Calculated properties

At the PBEsol, with HSE06's band energies level, SnSi (F-43m) (carriers: both) shows an ambipolar electron-hole mobility of 1106 cm2/V·s. According to PBEsol, with HSE06's band energies, cubic boron monoarsenide (F-43m, cubic) (carriers: both) has an ambipolar electron-hole mobility of 1920 cm2/V·s. According to PBEsol, with HSE06's band energies, ordered Mg0.75Hg0.25S (P-43m, cubic) has an ambipolar electron-hole mobility of 18 cm2/V·s. At the PBEsol, with HSE06's band energies level, B3 beryllium telluride (carriers: both) shows an ambipolar electron-hole mobility of 490 cm2/V·s.